First-principles data

transition-state theory on r2SCAN+rVV10 run on Cu2O(100) with 5.6 bridging OH per nm² (a model of copper's native oxide), reaction MoOF4 → MoOF3* + F*, 1.43 nm² cell, gas at 10 Pa (remark: this method missed its lab check on sticking probabilities; a lower path may exist; an electron probably moves on adsorption; with estimated vibrations) finished: log10 of the frequency factor for reaction of the adsorbed molecule in s⁻¹ at 250 °C = 13.0, log10(k/s⁻¹) from the adsorbed state at 250 °C = 3.7